Simulation summary

## clean GaAs(001)-β2(2×4), reaction H2S(g) → SH* + H* (dissociative adsorption; SH goes to the Ga atom and H to the As atom) at a threefold atom at the trench's edge and the dimer atom that it bears (bare Ga and bare As), 2.55 nm² cell
ωB97M-V//r2SCAN+rVV10 results
remark: r2SCAN+rVV10 missed its lab check on barriers
activation barrier (from the adsorbed state): 0.97 eV
transition-state energy (relative to the separated reactants): 0.24 eV
reverse barrier: 1.37 eV

## SrSn<sub>3</sub> in R-3m, after r2SCAN structural relaxation
PBEsol results
mean Fermi velocity: 5.76 ×10⁵ m/s

## HfO2 in Pca21, interstitial H, in the lowest form on its migration path
r2SCAN results
remark: a rival form or path lies close; not checked against measurements
relaxation volume (charge +1, Fermi level at the valence band top): 1.7 Å³
relaxation volume (charge +1, Fermi level at the conduction band bottom): 3.4 Å³

## a regular O atom near the interface of amorphous HfO2 on amorphous InGaZnO4, 0.7 Å into the amorphous InGaZnO4 from interface 1, total charge +1, reaction: O-H → H on another O, sought towards the channel's middle
r2SCAN + transition-state theory with a kT/h prefactor results
remark: one path at one site in one model; not checked against measurements
log10 of the zero-point-corrected forward rate per second (at 125 °C): 6.2
log10 of the zero-point-corrected forward rate per second (at 400 °C): 9.2
log10 of the zero-point-corrected reverse rate per second (at 125 °C): 5.7
log10 of the zero-point-corrected reverse rate per second (at 400 °C): 8.9

## Al(111) with a terrace I density of 3.6 per nm², etch step *AlI + *I → AlI2(g) (the Al is an adatom, and takes I from the terrace), surface area of 1.10 nm² per cell
r2SCAN+rVV10 results
remark: not checked against measurements; another form of the site takes a further ligand with no barrier; the saddle may be that of another motion
activation barrier: 0.02 eV

## F-terminated Si(100)-(2×1) (one F per dimer atom), Al atom (in C5H13AlO; bonded to 2 C and O, and to F of the surface) of reacted AlMe2(OiPr) (turned into C5H13AlFO (with F from the slab, on Si)), coverage 0.85 × 10¹⁴ cm⁻²
r2SCAN on r2SCAN+rVV10 geometries results
remark: other products may be lower
Bader charge of Al (ground state): 2.36 e
Bader charge of Al (with the core hole, counting its charge): 2.57 e
adsorbate's gain of Bader electrons with the core hole (which overstates the charge transfer): 0.18

## SiO<sub>2</sub> on 4H-SiC(0001) and (000-1) (model 3), C atom (bonded to 3 Si at 1.80 Å; 0.0 Å from the defect's centre; 0.7 Å into the 4H-SiC from the interface at the C face (000-1) of 4H-SiC) at a C dangling bond (backed by three Si) (charge -1; 0.7 Å into the 4H-SiC from the interface at the C face (000-1) of 4H-SiC) in a stack
r2SCAN ΔSCF on HSE06 geometries results
remark: atoms' shifts narrowly missed their lab check; one small model of the interface
core-level C 1s binding-energy shift (relative to the mean line inside the 4H-SiC without the defect): -2.00 eV

## Al,Ge-codoped m-HfO<sub>2</sub> (P21/c), 12.5% Al and 6.25% Ge per cation site, compensating V_O on 3.12% of O sites, stress-free, Hf<sub>26</sub>Al<sub>4</sub>Ge<sub>2</sub>O<sub>62</sub> SQS supercell, one configuration
r2SCAN+rVV10 results
remark: not checked against measurements
mean optical permittivity: 4.34

## amorphous SiO2 with 4.1 OH per nm², band of the O-H stretch of OH bonded to Si (one mode per cell) at the reacting site after the step O-H* + O-SiMe2(NMe2)* → (O)2SiMe2* + HNMe2 (earlier: SiMe2(NMe2)2 binds at O-H and loses NMe2 as HNMe2), 1.5 nm² cell
PBEsol results
remark: such values missed their lab check in r2SCAN+rVV10; one small patch, and a learned potential made the glass; the product may have lower forms
harmonic wavenumber: 3706 cm-1

## Ti3 cluster on freestanding monolayer MoS<sub>2</sub> with one in 16 top S atoms missing, prior to any reaction with the substrate
rev-vdW-DF2 results
remark: the same calculation in r2SCAN+rVV10 missed its lab check; only one of the forms has an atom in the vacancy; the heaped form may be barely stable, or a saddle; the flat form isn't level
energy of the heaped or upright form less the flat-lying form: 3.05 eV

## SiH<sub>3</sub>/(2×2)-O/Ru(0001) with a quarter monolayer of hcp-site O, undissociated, 0.99 molecules/nm²
rev-vdW-DF2 results
remark: not checked against measurements; at best metastable, as a reacted form is lower in r2SCAN+rVV10
adsorption energy (negative if bound): -3.09 eV

## an isolated pair of neutral Si and Sr atoms, lowest electronic state found
scalar-relativistic r2SCAN results
highest occupied orbital energy (0.5 Å apart): -3.18 eV
highest occupied orbital energy (0.6 Å apart): -3.94 eV
highest occupied orbital energy (0.7 Å apart): -3.56 eV
highest occupied orbital energy (0.8 Å apart): -4.20 eV
highest occupied orbital energy (0.9 Å apart): -3.83 eV
highest occupied orbital energy (1 Å apart): -3.61 eV